Simulation summary

Q: What does r2SCAN ΔSCF on r2SCAN+rVV10 geometries give for a surface O atom (bonded to In, and to Hf of the adsorbate; 0.2 Å above the adsorbate-free surface's top heavy atom) beside the adsorbed product of the step O-H* + O-HfCl3* → (O)2HfCl2* + HCl (earlier: HfCl4 binds at O-H and loses Cl as HCl) on a-InGaZnO4 (6.9 OH/nm²) (adsorbed at an areal density of 0.86/nm²) (remark: its lab check passed, but had no case like this; one small patch, and a learned potential made the glass; the surface is metastable, as it has a lower form; the product may have lower forms)?
A: The O 1s XPS peak position on a binding-energy scale zeroed at the adsorbate-free surface's vacuum level and calibrated with one measured line is 534.61 eV, the O 1s BE shift from the substrate signal is 0.06 eV, the initial-state part of BE(O 1s) − BE(substrate O 1s) is -0.33 eV and the final-state component of the O 1s CLS (referenced to the substrate line) is 0.39 eV.

Q: What does LDA give for Al/Ta co-substituted Pca2₁ HfO2 (Al on 12.5% of cation sites, Ta on 12.5% of cation sites) (zero external stress, random alloy modelled by one Hf24Al4Ta4O64 SQS) (remark: not checked against measurements)?
A: The a-axis lattice constant is 5.180 Å, the cell length b is 4.904 Å and the c is 4.953 Å.

Q: What does LDA give for Hf0.5Zr0.5O2:Zn (Pca2₁, 6.25% cation-site substitution, 3.12% of O sites vacant for charge balance) (cell and ions relaxed to zero stress, single Hf15Zr15Zn2O62 SQS cell, single-domain state, 1 along the long axis, 3 along P measured from the fluorite phase) (remark: not checked against measurements)?
A: The elastic stiffness constant C44 is 70 GPa, the elastic stiffness constant C55 is 77 GPa and the elastic stiffness constant C66 is 103 GPa.

Q: What does HSE06 give for the Ta interstitial in Si (charge 0, spin 1/2, about C3v symmetry, nucleus: Si with 4 Si at 2.35 to 2.48 Å and 1 Ta at 2.73 Å, 2.73 Å from the atom with the most spin, mean of 3 alike) (remark: sensitive to the k-mesh)?
A: The spin density integrated over the atom's Voronoi cell is 0.074 electrons, the N_s↑ − N_s↓ in the atom's PAW sphere is 0.001 electrons and the PAW-sphere p spin population of the atom is 0.027 electrons.

Q: What does r2SCAN give for interstitial H in amorphous In-Ga-Zn-O with an In:Ga:Zn atomic ratio of 5:1:3 (defect charge -1, H bridging In and Ga at 1.76 and 2.04 Å respectively, H to nearest O 2.49 Å) (remark: a learned potential made the glass; this method's wavenumbers just missed their lab check)?
A: The ω_max of H (harmonic) is 1664 1/cm and the net charge on H by Bader partitioning is -0.41 e.

Task: estimate the HSE06 result for a Si atom (bonded to 1 N at 1.77 Å and 3 Si at 2.34 to 2.45 Å; 0.7 Å into the Si from the interface) in a stack of nitrogen-containing SiO2 on the (110) surface of silicon (remark: one small model of the interface).
Answer: ground-state intrinsic atomic orbital charge q_IAO of Si 0.42 e

Task: estimate the r2SCAN result for an O atom (bonded to 1 Ga and 2 Zn; to 1 In, 1 Ga and 1 Zn without the defect; 2.39 Å from the defect) at an O vacancy (charge +2; the missing O was bonded to 2 In and 2 Zn; nearest metals Zn at 1.8 Å, Zn at 2.1 Å, In at 2.3 Å, In at 2.7 Å and Ga at 3.3 Å) in a-In–Ga–Zn–O with cation ratio In:Ga:Zn = 2:1:1 (remark: such values missed their lab check; a learned potential made the glass; includes a lasting rearrangement of the glass).
Answer: C_Q(¹⁷O) -4.16 MHz and η_Q 0.85

Q: What does r2SCAN+rVV10 give for the reaction ZrH4* → Zr vacancy + ZrH4(g) at a top Zr atom (originally bonded to already come out onto the surface, 6.4 Å from its site, and has 6 F) on fluorinated m-ZrO2(-111), F areal density 18.0 × 10¹⁴ cm⁻² (surface: rebuilt, cell area: 1.33 nm²) (remark: not checked against measurements; includes a rearrangement of the surface; the surface has many rebuilt forms, and lower ones may exist; the surface is metastable, as it has a lower form)?
A: The energy change on desorption of the etch product is 4.32 eV.

Task: estimate the r2SCAN with semicore states result for a Zn atom (bonded to 4 O at 1.94 to 1.99 Å) (the lower in coupling of 2 such) in amorphous In-Ga-Zn oxide (In:Ga:Zn = 1:1:4) (defect-free, quenched sample 3) (remark: such values missed their lab check; a learned potential made the glass; the sign means little, as η is near 1).
Answer: C_Q (e²qQ/h) of ⁶⁷Zn -12.7 MHz

Q: What does TASK on r2SCAN+rVV10 geometries give for a short-circuited capacitor of tetragonal P4mm KNbO3(001) with Ru-terminated RuAl(001) electrodes (ferroelectric thickness 17 cation layers, KO terminal planes, CsCl-structure RuAl contacts strained to match the film, ideally abrupt interfaces, one domain) (remark: not checked against measurements; the electrode is strained by up to 5.8%; sensitive to the k-mesh; carriers spilled into the film in r2SCAN+rVV10, so barriers and fields reflect a pinned band edge, not the interface)?
A: The internal electric field along the film normal (positive along the polarization) is -1.6 MV/cm.

Task: estimate the r2SCAN+rVV10 result for rock salt-type AlN:Zn,V (25% Zn, 12.5% V, relative to all cations) (zero external stress, random alloy modelled by one Al30Zn12V6N48 SQS) (remark: this method missed its lab check).
Answer: energy relative to the wurtzite phase 333.3 meV per formula unit

Q: What does r2SCAN+rVV10 give for the reaction C2H5* + H* → C2H6(g) (recombinative desorption) at two bonded surface atoms (Al-C2H5 and N-H) on AlN (10-10) surface, otherwise clean (1.23 nm² surface cell)?
A: The ZPE contribution to the activation energy is -0.11 eV and the difference in zero-point energy between the separated products and the reactant state (products minus reactant) is -0.03 eV.